First-principles data

La3VO6 (Cmc21), (2 0 1) facet by r²SCAN -> surface energy γ 0.93 J/m²
Y4Pd12P (Im-3m), (1 1 0) facet by r²SCAN -> surface energy γ 1.59 J/m²